Calculations on the reactant complex of the gas-phase ligand exchange YCp3 + AlH3 → YHCp2 + AlH2Cp (spin singlet) with ωB97X-D3(BJ) yield a d(Y–C) for the bond broken by the reaction of 2.67 Å, an Y-C MBO (bond broken on reaction) of 1.26, a d(Al–H) for the bond broken by the reaction of 1.59 Å, an Al-H MBO (bond broken on reaction) of 0.95, a d(Y–H) for the bond formed by the reaction of 5.30 Å and a Mayer bond order (MBO) of the Y–H bond created during the reaction of 0.00.
With ωB97X-D3(BJ), we obtain for an intermediate of the gas-phase ligand exchange YCp3 + Al(CH3)3 → Y(CH3)Cp2 + Al(CH3)2Cp (singlet, with both the old and the new bonds) a d(Y–C) for the bond broken by the reaction of 2.70 Å, an Y-C MBO (bond broken on reaction) of 1.07, a d(Al–C) for the bond broken by the reaction of 2.02 Å, an Al-C MBO (bond broken on reaction) of 0.81, a d(Y–C) for the bond formed by the reaction of 2.64 Å and a Mayer bond order (MBO) of the Y–C bond created during the reaction of 0.38.
Calculations on the reactant complex of the gas-phase protolysis YCp3 + N2H4 → Y(NH2NH)Cp2 + CpH (spin singlet) with ωB97X-D3(BJ) yield a d(Y–C) for the bond broken by the reaction of 2.67 Å, an Y-C MBO (bond broken on reaction) of 1.37, a d(H–N) for the bond broken by the reaction of 1.01 Å, a H-N MBO (bond broken on reaction) of 0.98, a d(Y–N) for the bond formed by the reaction of 2.51 Å and a Mayer bond order (MBO) of the Y–N bond created during the reaction of 0.36.